{"compound": "Sc4InGaN6", "space_group": "C2/m", "method": "DFT-PBE", "shortest N nearest-neighbour distance [Å]": 2.202, "d_max from N to its first coordination shell [Å]": 2.303}
{"compound": "monoclinic Al3B4N7", "space_group": "Cm, No. 8", "method": "r2SCAN+rVV10", "shortest N nearest-neighbour distance [Å]": 1.418, "d_max from N to its first coordination shell [Å]": 1.572}
{"compound": "trigonal magnesium germanium nitride", "space_group": "P3m1, No. 156", "system": "+0.5% biaxial strain in the (0001) plane", "method": "DFT-PBEsol", "remark": "doubtful", "shortest N nearest-neighbour distance [Å]": 1.760}
{"compound": "monoclinic WMoN3F3", "space_group": "Cm, No. 8", "method": "DFT-PBEsol", "shortest N nearest-neighbour distance [Å]": 1.701, "d_max from N to its first coordination shell [Å]": 1.851}